Computed values

## rhombohedral RhV3Hf2 (R-3m, #166), zirconium-on-hafnium substitution (Zr_Hf), substituted fraction x = 1/8
HSE06 hybrid DFT results
remark: doubtful: the average over energy may be far from the value at the Fermi level itself, and can even change the other way
electronic density of states near the Fermi level (within about 0.4 eV): 0.485 states/eV per atom

## tetragonal CuNi6Ru (P4/mmm, #123), neutral nickel-on-ruthenium antisite defect (Ni_Ru), 32-atom supercell
PBEsol+DMFT results
max. long-lived d moment (PM state): 0.375 μ_B
instantaneous d-shell moment (maximum over sites): 1.569 μ_B

## monoclinic In4AlP2Sb3 (Cm, #8)
PET-OMat-S (machine-learned potential) results
Voigt–Reuss–Hill shear modulus: 24.25 GPa
Hill-averaged Young's modulus: 61.92 GPa
highest Γ-point phonon frequency of the simulation cell: 324.1 cm-1
mixing energy relative to In5P2Sb3 and Al5P2Sb3 in the Imm2 structure: 12.38 meV/atom
Poisson's ratio (Voigt–Reuss–Hill average): 0.277
empirically predicted hardness HV: 3.662 GPa

## monoclinic Pt4S3Se5 (Cm, #8)
r2SCAN+D3(BJ) results
heat of formation: -0.5 eV atom⁻¹

## NiAu2 (I4/mmm), (110) surface, 10.0 Å film
r2SCAN meta-GGA results
remark: doubtful: it includes the strain energy of another functional's geometry
E_surf: 1.4 J/m2

## Ta2SnO6 (C2/c), Cr substituting for Ta, 1 in 8
r2SCAN meta-GGA results
remark: doubtful: differences from other cells or methods may come from unequal k-meshes, smearings or other settings
largest atomic spin magnetic moment: 1.610 μ_B

## Ti2FeCoSb2 (I-42d), (110) surface, 4.1 Å film
PBEsol+DMFT results
calculated VBM–CBM gap: 0.0 eV

## triclinic VTa7C8 (P-1, #2), neutral carbon vacancy (Vac_C) (site 3 of 4), 32-atom supercell, referenced to the pure elements
r2SCAN+SOC results
remark: doubtful: it includes the strain energy of another functional's geometry
E_f: 0.7 eV